Simulation summary

* a free-standing (001) film of 6 cation layers cut from monoclinic (P21/c) HfO2, 2×1 cell, bare, doped with 1 Be for Hf and 1 O vacancy per 53 Å² cell, dopants in the outermost cation layer: r2SCAN+rVV10 (remark: not checked against measurements) average effective coordination number of Be 2.7, average nearest-neighbor bond length of Be 1.597 angstrom, ⟨q_Bader⟩ of Be 1.73 e, smallest separation between beryllium and a vacant oxygen site 2.99 angstrom, mean change in the vectors of bonds distant from the dopant sites 0.01 angstrom